Computed values

BeZnSe2 (Pmc21)
functional: HSE06
calculated band gap: 3.42 eV